Calculated properties

With transition-state theory on r²SCAN+rVV10, we obtain for tetrakis(dimethylamido)hafnium adsorbed on a full inhibitor layer of hexanethiol (bound by HexSH → C6H13S* + ½ H2; 5.7 per nm²) on clean ruthenium (0001) surface (1.57 nm² slab cell, gas phase at 10 Pa) (remark: not checked against measurements; with estimated vibrations) a log10 of the equilibrium fractional coverage by the intact molecule, ignoring reactions (250 °C) of -11.4. With transition-state theory on HSE06-D3(BJ)//r²SCAN+rVV10, we obtain for tetrakis(dimethylamido)hafnium adsorbed on a full inhibitor layer of tris(dimethylamino)(methyl)silane (bound by SiMe(NMe2)3 + H* → SiC5H15N2* + C2H7N; 1.4 per nm²) on a-SiO$_{2}$ (4.1 OH/nm²) (1.45 nm² slab cell, gas phase at 10 Pa) (remark: not checked against measurements; one patch of a glass that a learned potential made; the slab has a lower form; with estimated vibrations) a log10 of the equilibrium fractional coverage by the intact molecule, ignoring reactions (250 °C) of -6.6. With transition-state theory on HSE06-D3(BJ)//r²SCAN+rVV10, we obtain for tetrakis(dimethylamido)hafnium adsorbed on a full inhibitor layer of benzotriazole (bound by benzotriazole + NH2* → C6H4N3* + NH3; 3.4 per nm²), less one molecule per cell, on a-Si$_{3}$N$_{4}$ with 4.3 NH$_{2}$/nm² and 4.3 NH/nm² (1.16 nm² slab cell, gas phase at 10 Pa) (remark: not checked against measurements; one patch of a glass that a learned potential made; the slab has a lower form; with estimated vibrations) a log10 of the equilibrium fractional coverage by the intact molecule, ignoring reactions (250 °C) of -5.5. Calculations on MoO2Cl2 adsorbed on a full inhibitor layer of aniline (bound by aniline + OH* → C6H6N* + H2O; 4.5 per nm²), less one molecule per cell, on a-Al$_{2}$O$_{3}$ (7.2 OH/nm²) (1.11 nm² slab cell, gas phase at 10 Pa) with transition-state theory on HSE06-D3(BJ)//r²SCAN+rVV10 (remark: not checked against measurements; one patch of a glass that a learned potential made; the slab has a lower form; with estimated vibrations) yield a log10 of the equilibrium fractional coverage by the intact molecule, ignoring reactions (400 °C) of -9.8. Calculations on (cyclopentadienyl)tris(dimethylamido)hafnium adsorbed on a full inhibitor layer of 3-hexyne (bound by hexyne + H* → C6H11*; 2.5 per nm²), less one molecule per cell, on a-HfO$_{2}$ (6.7 OH/nm²) (1.19 nm² slab cell, gas phase at 10 Pa) with transition-state theory on HSE06-D3(BJ)//r²SCAN+rVV10 (remark: not checked against measurements; one patch of a glass that a learned potential made; with estimated vibrations) yield a log10 of the equilibrium fractional coverage by the intact molecule, ignoring reactions (250 °C) of -4.3. Calculations on ZrCl4 adsorbed on clean tungsten (110) surface (1.13 nm² slab cell, gas phase at 10 Pa) with transition-state theory on optB88-vdW//r²SCAN+rVV10 (remark: not checked against measurements; the adsorbed molecule has a nearly broken bond) yield a log10 of the equilibrium fractional coverage by the intact molecule, ignoring reactions (250 °C) of 0.0. With transition-state theory on optB88-vdW//r²SCAN+rVV10, we obtain for triethylaluminium adsorbed on a full inhibitor layer of aniline (bound by aniline → C6H6N* + ½ H2; 2.6 per nm²), less one molecule per cell, on bare Mo(110) (1.54 nm² cell, gas at 10 Pa) (remark: not checked against measurements; with estimated vibrations) a log10 of the equilibrium fractional coverage by the intact molecule, ignoring reactions (250 °C) of 0.0. Calculations on TiCl4 adsorbed on clean TiN (100) facet (1.16 nm² slab cell, gas phase at 10 Pa) with transition-state theory on optB88-vdW//r²SCAN+rVV10 (remark: not checked against measurements) yield a log10 of the equilibrium fractional coverage by the intact molecule, ignoring reactions (250 °C) of 0.0.